otherwise clean Si(001)-2×1, reaction OH* → O* + H* (decomposition of an adsorbed fragment; the group's H moves to a surface Si atom that is two bonds from its site, and its O atom bonds to a surface Si atom that is bonded to its site) at the two atoms of one dimer (Si-OH and Si-H), 2.36 nm² cell by transition-state theory on HSE06-D3(BJ)//r2SCAN+rVV10 (remark: r2SCAN+rVV10 missed its lab check on barriers; a spin crossing wasn't calculated; its electronic state is in doubt) → common logarithm of the rate constant in s⁻¹ for going from the path's initial state over the barrier at 400 °C -0.8, common logarithm of the rate constant in s⁻¹ for going from the path's initial state over the barrier at 600 °C 2.2, common logarithm of the rate constant in s⁻¹ for going from the path's initial state over the barrier at 800 °C 4.2, common logarithm of the rate constant in s⁻¹ for going from the path's initial state over the barrier at 1000 °C 5.5